First-principles data

Ba2Mg4Te5S (C2) by GGA-PBEsol => energy of mixing ΔE_mix (reference states: BaMg2S3 and BaMg2Te3, both in space group Immm) 15.68 meV/atom